Simulation summary

Al₃P₂As in No. 44 was studied in PBE+D4, where its v_t (polycrystal) equals 4.022 km/s and its Debye temperature from elastic constants equals 481.9 K.

rock-salt SiC in No. 225 was studied in r2SCAN, where its v_t (polycrystal) equals 7.773 km/s and its Debye temperature from elastic constants equals 1261 K. In experiments on SiC (3C, F-43m), the Debye temperature is 1200 K (300 K). In experiments on SiC (phase not stated), the transverse speed of sound is 7.57 km/s (typical polycrystalline ceramic, density 3.16 g/cm3).

Within MACE-MPA-0+D3(BJ) (machine-learned potential), ordered Na₀.₅Li₀.₅S in No. 156 is found to have a v_t (polycrystal) of 2.484 km/s and a Debye temperature from elastic constants of 313.6 K.

Al₃As₂Sb in No. 119 was studied in PBE, where its v_t (polycrystal) equals 3.044 km/s and its Debye temperature from elastic constants equals 341.5 K.

AlGaB₂As₄ in No. 111 was studied in WC, where its v_t (polycrystal) equals 3.615 km/s and its Debye temperature from elastic constants equals 454.9 K.

Within GFN1-xTB (tight binding), B₄N₃P in No. 25 is found to have a v_t (polycrystal) of 8.710 km/s and a Debye temperature from elastic constants of 1470 K.

Cd₂SnGeAs₄ in No. 1 was studied in PET-OMat-S (machine-learned potential), where its v_t (polycrystal) equals 1.899 km/s and its Debye temperature from elastic constants equals 207.8 K.

GeScBiTe4 in Cmme was studied in PET-OMat-S (machine-learned potential), where its v_t (polycrystal) equals 1.914 km/s and its Debye temperature from elastic constants equals 199.8 K.

Cu₂InAlO₄ in No. 10 was studied in PBEsol, where its v_t (polycrystal) equals 3.051 km/s and its Debye temperature from elastic constants equals 448.8 K.

Within r2SCAN, ordered Ge₀.₁₂₅Si₀.₈₇₅ in No. 25 is found to have a v_t (polycrystal) of 4.967 km/s and a Debye temperature from elastic constants of 597.7 K.

InGaAlSb₃ in No. 8 was studied in PBEsol, where its v_t (polycrystal) equals 2.257 km/s and its Debye temperature from elastic constants equals 238.8 K.

RhPtAl₂ in No. 12 was studied in PBEsol, where its v_t (polycrystal) equals 2.599 km/s and its Debye temperature from elastic constants equals 358.2 K.